Simulation summary

r2SCAN run on MgPaUO6 (magnesium protactinium uranium oxide) [P-31c, No. 163] finished: ⟨q_Bader⟩(Mg) = 1.76 e, ⟨q_Bader⟩(Pa) = 3.04 e, ⟨q_Bader⟩(U) = 2.80 e, ⟨q_Bader⟩(O) = -1.27 e
r2SCAN run on TbNiAl4 [Cmcm] finished: ⟨q_Bader⟩(Tb) = 1.35 e, ⟨q_Bader⟩(Ni) = -3.69 e, ⟨q_Bader⟩(Al) = 0.58 e
r2SCAN+rVV10 run on C22H28N4O6 [P-1, No. 2] finished: ⟨q_Bader⟩(C) = 0.42 e, ⟨q_Bader⟩(H) = 0.13 e, ⟨q_Bader⟩(O) = -1.25 e, ⟨q_Bader⟩(N) = -1.32 e
r2SCAN+rVV10 run on NaMgSbSe3 [P21/m, No. 11] finished: ⟨q_Bader⟩(Na) = 0.85 e, ⟨q_Bader⟩(Mg) = 1.67 e, ⟨q_Bader⟩(Sb) = 1.07 e, ⟨q_Bader⟩(Se) = -1.20 e
r2SCAN+rVV10 run on AgCrTe4 [P2/m] finished: ⟨q_Bader⟩(Ag) = 0.10 e, ⟨q_Bader⟩(Cr) = 0.98 e, ⟨q_Bader⟩(Te) = -0.27 e
r2SCAN run on TiMn2Rh3 [Cmmm] finished: ⟨q_Bader⟩(Ti) = 1.54 e, ⟨q_Bader⟩(Mn) = 0.77 e, ⟨q_Bader⟩(Rh) = -1.03 e
r2SCAN run on intermetallic Y6Cu5Ga [Cmmm, No. 65] finished: ⟨q_Bader⟩(Y) = 1.51 e, ⟨q_Bader⟩(Cu) = -1.49 e, ⟨q_Bader⟩(Ga) = -1.64 e
r2SCAN run on Ca8PdAg2 [C2/m] finished: ⟨q_Bader⟩(Ca) = 1.12 e, ⟨q_Bader⟩(Pd) = -3.34 e, ⟨q_Bader⟩(Ag) = -2.83 e